Calculated properties

Crystal & Symmetry & Functional & Calculated Eg^KS(rutile phase) − Eg^KS(initial phase) [eV] & ΔV/V_initial (initial phase → rutile phase) [%] \\
\hline
cubic IrSi2 & Fm-3m & the relaxation of a second structure type (r2SCAN) & 0.00 & 19.8 \\